Calculated properties

formula	space group	functional	result
Tl3Sc(PO4)2	P-3m1, no. 164	r2SCAN meta-GGA	calculated minimum direct energy gap 4.02 eV; calculated band gap in the presence of spin-orbit coupling 3.66 eV
La3Ru3Zn8	Immm, no. 71	r2SCAN meta-GGA	mean net atomic charge of La from Bader analysis 1.38 e; mean net atomic charge of Ru from Bader analysis -0.82 e; mean net atomic charge of Zn from Bader analysis -0.21 e
LaNiIn5	P4/mmm	r2SCAN meta-GGA	compression modulus 66 GPa
Y4PS3	Pm-3m, no. 221	r2SCAN meta-GGA	volume 21.5 A^3/atom